Compound; Symmetry; Functional; DOS effective mass m_d* of the conduction band [mₑ]; Electron effective density of states (Nc) at room temperature [cm^-3]; Spacing of the two lowest conduction bands in the spin channel of the CBM [eV]; Valence-band hole effective mass [mₑ]; DOS effective mass m*_DOS (holes) [mₑ]; N_v at room temperature [cm^-3]
EuSb2O4Cl; P4/mmm; DFT (r2SCAN); 7.8; 5.5e+20; 2.74; 0.93; 1.7; 5.7e+19